First-principles data

compound  theory  remark  adsorption energy from the free atom (negative if bound) [eV]
a single Hf adatom on monolayer WSe2  r2SCAN+rVV10  this method missed its lab check on metal adatoms; the adatom is metastable, as it's lower once it enters or rearranges the surface  -1.757
a single Pd adatom on bare monoclinic HfO2(-111)  HSE06+D3(BJ)//r2SCAN+rVV10  the same calculation in r2SCAN+rVV10 missed its lab check on metal adatoms  -1.914